Calculated properties

## the aqueous conversion of [Ta(C2H4O2)(OH)4]⁻ (distorted octahedral, singlet, ligand bound by 2 alcohol O) to [Ta(C2H5O2)(OH)5]⁻ (octahedral, singlet, ligand bound by 1 alcohol O, protonated at alcohol O), balanced by liquid water; ligand, in any protonation state: ethylene glycol
PBE0-D3(BJ)/SMD//B3LYP-D4 with no outer waters results
remark: not checked against measurements
standard Gibbs energy change at 25 °C: 15.5 kJ/mol

## wurtzite GaN in P63mc, B on Ga's site next to F on N's site, charge +1, spin 1/2, about C1 symmetry, nucleus: N with 4 Ga at 1.94 to 1.96 Å, 1.96 Å from the atom with the most spin
HSE results
remark: this charge is never the stable one
net p spin on the atom (in its PAW sphere): 0.027 electrons